Simulation summary

| Formula | Space group | Case | Functional | Remark | Result | lab value |
|---|---|---|---|---|---|---|
| trigonal ClNPbZn | P3m1, no. 156 | +3% biaxial strain parallel to (0001) | rev-vdW-DF2 | - | calculated E_g (direct) 1.751 eV | - |
| rhombohedral TiTaCo3Al3 intermetallic | R-3m, no. 166 | - | DFT (r2SCAN) | - | electronic density of states near the Fermi level (within about 0.2 eV) 0.485 states/eV per atom | - |
| K4Sb3 | Cmcm | - | PBE+D3(BJ) | - | electronic density of states near the Fermi level (within about 0.4 eV) 0.337 states/eV per atom | - |
| lonsdaleite Ge | - | - | DFT-PBEsol | - | arithmetic mean of the Voigt and Reuss shear moduli 45.99 GPa; isotropic Young's modulus in the Voigt–Reuss–Hill (VRH) scheme 112.0 GPa; stiffness matrix element C11 132.7 GPa; stiffness matrix element C12 37.53 GPa; stiffness matrix element C13 25.23 GPa; stiffness matrix element C33 153.6 GPa | Ge (Fd-3m): shear modulus = 54.8 GPa, Young's modulus = 128 GPa |
| monoclinic ordered GeS0.375Se0.375Te0.25 | Pm, no. 6 | - | rev-vdW-DF2 | - | atomic volume 23.8 Å³/atom | - |
| trigonal C3GeSn4 | P3m1, no. 156 | - | SCAN | - | electronic density of states near the Fermi level (within about 0.2 eV) 0.229 states/eV per atom | - |
| rhombohedral AuBiSeTe | R3m, no. 160 | - | DFT-PBEsol | - | enthalpy of formation -0.12 eV/atom | - |
| tetragonal ordered AlAs0.5P0.5 | P-4m2, no. 115 | [001] axis strained uniaxially by -1.5% | DFT (LDA) | doubtful | average high-frequency dielectric constant 8.929 | - |
| trigonal C3Ge3Si4Sn2 | P3m1, no. 156 | pressurized to 1 GPa | rev-vdW-DF2 | - | electronic density of states near the Fermi level (within about 0.4 eV) 0.267 states/eV per atom | - |
| tetragonal BMo2 | I4/mcm, no. 140 | +2% biaxial strain parallel to (001) | DFT (r2SCAN) | - | out-of-plane strain normal to (001) -1.644 % | - |
| triclinic Y5Al3O12 (yttrium aluminum oxide) | P-1, no. 2 | - | MACE-MPA-0 (machine-learned potential) | without LO-TO splitting | highest-frequency Γ mode without LO–TO splitting 692 cm-1 | - |
| SrSnS3 | Amm2 | at 1.5 GPa | DFT-PBE | - | cell parameter a 5.233 angstrom; unit cell dimension b 7.486 angstrom; c 6.342 angstrom; calculated density 4.044 g/cm3; ⟨d_NN⟩ 2.660 angstrom; d_min(Sn–first shell) 2.539 angstrom | - |
| orthorhombic La4Cr2Os4O19 (lanthanum chromium osmium oxide) | I222, no. 23 | - | PBE+U | - | cell parameter a 9.006 angstrom; unit cell dimension b 9.010 angstrom; c 9.211 angstrom | - |
| tetragonal ordered GeS0.5Se0.25Te0.25 | I-4m2, no. 119 | pressurized to 4 GPa | MACE-MPA-0 (machine-learned potential) | - | atomic volume 21.4 Å³/atom | - |
| triclinic GeO6SiSn | P1, no. 1 | -4.5% biaxial strain parallel to (001) | DFT (r2SCAN) | - | cell parameter a 4.662 angstrom; unit cell dimension b 4.952 angstrom; c 5.883 angstrom; calculated density 4.341 g/cm3; ⟨d_NN⟩ 1.695 angstrom; d_min(Ge–first shell) 1.730 angstrom | - |
| CoBr2 (cobalt bromide) | - | ultrathin sheet | DFT-PBEsol | - | magnetic moment 1.00 Bohr magnetons per atom | - |
| monoclinic ordered W0.75Mo0.25SSe | Pm, no. 6 | [010] axis strained uniaxially by +0.75% | PET-MAD-S 1.6+D3(BJ) (machine-learned potential) | - | atomic volume 19.5 Å³/atom | - |
| cubic CsRbPtI6 (cesium rubidium platinum iodide) | F-43m, no. 216 | - | DFT-PBE | - | Poisson's ratio (Hill) 0.279; longitudinal sound velocity v_l (polycrystalline) 1.744 km s⁻¹; transverse acoustic velocity v_T in polycrystalline form 0.966 km s⁻¹; θ_D from elastic constants 90.27 K | - |
| HfSi2O6 | C222 | - | HSE06@PBE | - | calculated E_g (direct) 6.888 eV | - |
| monoclinic AsGa3NP | Cm, no. 8 | +2% biaxial strain parallel to (001) | DFT-PBEsol | - | cell parameter a 12.47 angstrom; unit cell dimension b 3.747 angstrom; c 5.073 angstrom; calculated density 5.090 g/cm3; ⟨d_NN⟩ 2.127 angstrom; d_min(Ga–first shell) 1.963 angstrom | - |
| tetragonal LaPd2Ge2 (lanthanum palladium germanide) | I4/mmm, no. 139 | [100] axis strained uniaxially by +2% | DFT-PBEsol | - | atomic volume 19.1 Å³/atom | - |
| monoclinic O4SiTi | P21, no. 4 | - | DFT-PBEsol | - | atomic volume 20.5 Å³/atom | - |
| SSeTa | - | ultrathin sheet, lattice fixed to that of MoSSe | DFT (LDA) | - | electronic density of states near the Fermi level (within about 0.2 eV) 0.888 states/eV per atom | - |
| hexagonal SSeW | P-6m2, no. 187 | - | GFN1-xTB (tight binding) | - | wavenumber of the lowest-lying optical phonon at the Brillouin zone centre (negative if imaginary) 16.21 cm-1 | - |
| cubic BaO3Pb | Pm-3m, no. 221 | - | PET-OMat-S (machine-learned potential) | - | bulk modulus B_0 101 GPa | - |
| rhombohedral PbZnS2 (lead zinc sulfide) | R3m, no. 160 | - | HSE06@PBE | - | calculated E_gap 1.13 eV | - |
| rutile TiO2 | P42/mnm | +1.5% biaxial strain in the (001) plane, other dimensions held | GW (G0W0@PBE) | - | calculated E_g (direct) 3.245 eV | unstrained TiO2 (rutile, P42/mnm): smallest direct gap = 3.2 eV |
| tetragonal Sr2HfTaO6 (strontium hafnium tantalum oxide) | P4/mmm, no. 123 | - | r2SCAN+rVV10 | - | atomic volume 13.4 Å³/atom | - |
| tetragonal Pb3ZrTi2O9 (lead zirconium titanium oxide) | P4/mmm, no. 123 | - | DFT-PBEsol | - | harmonic average of the effective mass of holes over crystal directions 0.419 m₀ | - |
| ZnO (zinc oxide) | - | [11-20] axis strained uniaxially by +1% | PBE0@PBE | - | calculated E_g (direct) 3.268 eV | unstrained ZnO (wurtzite, P63mc): band gap = 3.4 eV (300 K) |
| CuPt-ordered In0.5Ga0.5Sb | - | [0001] axis strained uniaxially by +1.2% | DFT-PBE | - | cell parameter a 4.535 angstrom; c 22.57 angstrom; calculated density 5.303 g/cm3; ⟨d_NN⟩ 2.751 angstrom; d_min(In–first shell) 2.828 angstrom; maximum first-shell In–neighbour separation r_max 2.887 angstrom | - |
| cubic TlNaTiF6 (thallium sodium titanium fluoride) | F-43m, no. 216 | - | DFT-PBE | - | ε_s 10.0 | - |